Computed values

Si(110), with one H on each top Si atom, then modified (added H: 6.4 per nm²), recoil ejection of SiH3 from the surface, kick along the outward normal to the group SiH3 as a whole, which has 1 Si-Si bond to the surface and whose Si lies 1.36 Å below the highest atom, 1.25 nm² cell at 0 K, one trajectory after a recoil of 5.11 eV | r²SCAN molecular dynamics | maximum substrate atom displacement at the moment of SiH₃ escape 2.43 Å